Formula & Space group & Theory & Remark & Result \\
\hline
GaCr₂ & I4/mcm, no. 140 & vdW-DF3-opt2 & - & calculated band gap 0.0 eV \\
AuTlBr4 & C2/m & DFT (LDA) & doubtful & hole mass (harmonic mean over directions) 1.186 m_e \\